Computed values

[PET-MAD-S 1.6+D3(BJ) (machine-learned potential)] HfSSe, 2D sheet: formation energy = -1.64 eV per atom
[r2SCAN] wurtzite CdSe: lowest optical phonon at the zone centre (negative if imaginary) = 33.94 cm⁻¹
[rev-vdW-DF2] hexagonal VMoSe4 (space group P-6m2): volume = 20.3 Å³ per atom
[MACE-MPA-0+D3(BJ) (machine-learned potential)] rhombohedral CdZnSn2O6 (space group R3): shear modulus (Hill average) = 43.14 GPa, Young's modulus (Hill average) = 117.6 GPa, elastic constant C11 = 264.0 GPa, elastic constant C12 = 136.2 GPa, elastic constant C13 = 87.36 GPa, elastic constant C33 = 179.8 GPa
[PET-MAD-S 1.6 (machine-learned potential)] monoclinic HfTaMoC3 (space group C2/m): shear modulus (Hill average) = 138.0 GPa, Young's modulus (Hill average) = 355.0 GPa, highest zone-centre vibration of the computed cell = 677.7 cm⁻¹, energy relative to the Imm2 order = -4.200 meV/atom
[r2SCAN] orthorhombic NiRu (space group Pmm2): density of states within about 0.2 eV of the Fermi level = 1.190 states/eV per atom
[PBE] tetragonal Ga3PSb2 (space group I-4m2): formation energy = -0.20 eV per atom
[PBEsol] rhombohedral Sb (space group R-3m), +2.4% uniaxial strain along [0001]: calculated band gap = 0.00 eV; vs experiment: unstrained Sb (amorphous): band gap 0.1 eV